| compound | system | theory | remark | smallest pseudocubic lattice constant [Å] | intermediate pseudocubic lattice constant [Å] | max(a_pc, b_pc, c_pc) [Å] |
|---|---|---|---|---|---|---|
| antipolar o-ZrO2 (Pbca) with 6.25% Nd cation substitution compensated by 1.56% vacancies on the O sublattice | clamped to the polar phase's (111) plane at +2% biaxial strain, in its own lowest orientation, one quasi-random Zr30Nd2O63 cell | r²SCAN | not checked against measurements | 5.125 | 5.170 | 5.330 |
| antipolar o-HfO2 (Pbca) with 6.25% Sc cation substitution compensated by 1.56% vacancies on the O sublattice | clamped to the polar phase's (111) plane at 0% biaxial strain, in its own lowest orientation, one quasi-random Hf30Sc2O63 cell | DFT-LDA | not checked against measurements | 4.961 | 5.008 | 5.181 |
| antipolar orthorhombic (Pbca) Hf0.5Zr0.5O2 co-doped with 12.5 cat.% Sc and 6.25 cat.% Mo | stress-free, one quasi-random Hf13Zr13Sc4Mo2O64 cell | DFT-LDA | not checked against measurements | 4.950 | 5.000 | 5.175 |
| Y-substituted polar orthorhombic HfO2 with Y on 6.25% of cation sites and 1.56% of the O sites vacant to compensate it | clamped to the polar phase's (001) plane at -1% biaxial strain, in its own lowest orientation, one quasi-random Hf30Y2O63 cell | r2SCAN+rVV10 | not checked against measurements | 4.984 | 5.106 | 5.192 |
| m-phase HfO2 (P21/c) containing strontium at 6.25% and molybdenum at 6.25% of all cations | stress-free, one quasi-random Hf28Sr2Mo2O64 cell | r²SCAN | not checked against measurements | 5.142 | 5.203 | 5.327 |
| Hf0.5Zr0.5O2 in the tetragonal P42/nmc structure with Al replacing 6.25% of the cations and H replacing 3.12% of the anions | stress-free, one quasi-random Hf15Zr15Al2O62H2 cell | DFT-LDA | not checked against measurements; the tetragonal cell is distorted, and is tetragonal only on average | 5.001 | 5.003 | 5.116 |
| antipolar orthorhombic (Pbca) Hf0.5Zr0.5O2 co-doped with 6.25 cat.% Al and 6.25 cat.% Ta | clamped to the polar phase's (001) plane at -2% biaxial strain, in its own lowest orientation, one quasi-random Hf14Zr14Al2Ta2O64 cell | GGA-PBEsol | not checked against measurements | 4.896 | 5.138 | 5.202 |
| ZrO2 in the tetragonal P42/nmc structure with Tm replacing 6.25% of the cations, charge-balanced by vacancies on 1.56% of the O sites | stress-free, one quasi-random Zr30Tm2O63 cell | r2SCAN+rVV10 | not checked against measurements | 5.094 | 5.099 | 5.179 |
| tetragonal P42/nmc Hf0.5Zr0.5O2 with La and P substituting 3.12% and 3.12% of the cations, respectively | stress-free, one quasi-random Hf15Zr15LaPO64 cell | r2SCAN+rVV10 | not checked against measurements | 5.082 | 5.088 | 5.206 |
| monoclinic Hf0.25Zr0.75O2, space group P21/c, doped with lanthanum (6.25% of cation sites) and containing 1.56% compensating oxygen vacancies | stress-free, one quasi-random Zr23Hf7La2O63 cell | r2SCAN+rVV10 | not checked against measurements | 5.137 | 5.261 | 5.287 |
| antipolar orthorhombic (Pbca) Hf0.5Zr0.5O2 doped with 6.25 cat.% Sn | clamped to the polar phase's (111) plane at 0% biaxial strain, in its own lowest orientation, one quasi-random Hf15Zr15Sn2O64 cell | DFT-LDA | not checked against measurements | 4.978 | 5.018 | 5.196 |
| Pbcn-phase HfO2 with Sc and Mo substituting 12.5% and 6.25% of the cations, respectively | stress-free, one quasi-random Hf26Sc4Mo2O64 cell | r2SCAN+rVV10 | not checked against measurements | 4.882 | 5.188 | 5.713 |